First-principles data

IrCu7 (No. 187) was studied in r2SCAN+rVV10, where its density of states within about 0.2 eV of the Fermi level equals 0.409 states/eV per atom.
Al7PSb6 (I-4m2) was studied in HSE, where its energy of formation equals -0.31 eV per atom.
Within MACE-MPA-0+D3(BJ) (machine-learned potential), C19H15NO6S4 (P-1) (at 0.5 GPa) is found to have a lowest optical phonon at the zone centre (negative if imaginary) of 35.45 cm⁻¹.
HfRh4Ag2Si (P4/mmm) was studied in GGA-PBEsol, where its elastic constant C44 equals 79.89 GPa, its Poisson's ratio (Hill average) equals 0.388, its longitudinal speed of sound in a polycrystal equals 4.882 km/s, its transverse speed of sound in a polycrystal equals 2.086 km/s and its elastic Debye temperature equals 286.5 K.
ZnCd5Se3Te3 (No. 6) was studied in r²SCAN, where its calculated band gap equals 0.59 eV.
Within GGA-PBEsol, Hg3Mg5S7Se (No. 156) (+1% biaxial strain parallel to (0001)) is found to have a calculated smallest direct gap of 0.606 eV.
Cu7AgIn (No. 44) was studied in r²SCAN, where its density equals 9.310 g/cm³, its mean distance to the nearest neighbour equals 2.550 Å, its lattice constant a equals 3.636 Å, its lattice constant b equals 8.091 Å, its lattice constant c equals 8.093 Å and its mean distance from the Ag site to its 12 nearest neighbours equals 2.686 Å.
Within PET-OMAD-S (machine-learned potential), Cu6PbWSe8 (No. 216) is found to have a lowest optical phonon at the zone centre (negative if imaginary) of 42.17 cm⁻¹.
Sc2InS (No. 166) was studied in RPA@r2SCAN, where its energy of formation equals -1.27 eV per atom.
Within HSE, ZrTe (No. 187) (uniaxially strained by -1.5% along [1-100]) is found to have a calculated band gap of 0.00 eV.
Ba2SiO4 (No. 11) (-3.6% (100) biaxial strain, out-of-plane dimension fixed) was studied in r²SCAN, where its mean in-plane stress, positive in tension equals -5.807 GPa.
CaZn3O4 (No. 8) was studied in r²SCAN, where its energy of formation equals -1.95 eV per atom.